Computed values

According to r2SCAN-L, a niobium dopant on a molybdenum site (Nb(Mo)) (site 3 of 3) in Mo6W (#139) (x_Nb = 16.7%) has an electronic DOS in a window of about ±0.4 eV centered on the Fermi energy of 0.538 states/eV per atom. According to rVV10, Ni6In2N (P4/mmm) has an electronic DOS in a window of about ±0.4 eV centered on the Fermi energy of 0.759 states/eV per atom. At the WC level, GaCoFeTa (#216) shows an electronic DOS in a window of about ±0.4 eV centered on the Fermi energy of 0.583 states/eV per atom, a spin polarization around the Fermi energy of 54.77 %, a largest atomic spin magnetic moment of 0.569 μ_B, a magnetocrystalline anisotropy energy E_MCA (positive favors an easy axis) of 0.000 meV per atom, a volumetric magnetocrystalline anisotropy K_mc (positive for easy axis, negative for easy plane) of 0.000 MJ/m³ and an element-resolved orbital moment for the most magnetic element of 0.009 μ_B. According to HSE06, a neutral Pd vacancy (site 3 of 4) in Pd7Cu4In (P-1) (24-atom cell) has an electronic DOS in a window of about ±0.4 eV centered on the Fermi energy of 0.264 states/eV per atom. According to PBEsol, a neutral Mn vacancy (site 1 of 3) in Mn5Al (Cmmm) (36-atom cell) has an electronic DOS in a window of about ±0.4 eV centered on the Fermi energy of 1.117 states/eV per atom, a spin polarization around the Fermi energy of 34.75 %, a total magnetic moment per cell of 15.22 μ_B and a largest atomic spin magnetic moment of 2.473 μ_B. According to r2SCAN+SOC, a neutral interstitial lithium atom (Li(i)) in GaGe2Sb (#122) (32 atoms/cell) has an electronic DOS in a window of about ±0.4 eV centered on the Fermi energy of 0.203 states/eV per atom. According to optPBE-vdW, a palladium dopant on a nickel site (Pd(Ni)) in NiZr2Ge2 (#12) (1/6 substitution) has an electronic DOS in a window of about ±0.4 eV centered on the Fermi energy of 0.536 states/eV per atom. At the HSE06 level, a strontium dopant on a tantalum site (Sr(Ta)) in L12 Rh3Ta (1/8 substitution) shows an electronic DOS in a window of about ±0.4 eV centered on the Fermi energy of 0.405 states/eV per atom.